Computed values

Task: estimate the PET-MAD, in a cluster expansion on structures that the potential relaxed and DFT didn't result for Sr₄GaSb (Pnma, #62) (pair: Ga Sb).
Answer: order–disorder Tc (MLIP cluster expansion) 1870 K, proportion of antisites at 1000 K predicted by a cluster expansion of machine learning interatomic potential energies 5.7 % and ordering energy from an MLIP-based cluster expansion 38 meV per atom

Q: What does PET-MAD, in a cluster expansion on structures that the potential relaxed and DFT didn't give for SrRh2Ga2 (Fddd) (pair: Ga Rh) (remark: or higher)?
A: The order–disorder Tc (MLIP cluster expansion) is 4000 K and the onset temperature of the fully disordered phase (ML-potential cluster expansion) is 4000 K.

Task: estimate the PET-MAD, in a cluster expansion on structures that the potential relaxed and DFT didn't result for BaPd₃Cu₂ (P6/mmm, #191) (pair: Cu Pd).
Answer: order–disorder Tc (MLIP cluster expansion) 1030 K, proportion of antisites at 1000 K predicted by a cluster expansion of machine learning interatomic potential energies 22.9 % and ordering energy from an MLIP-based cluster expansion 57 meV per atom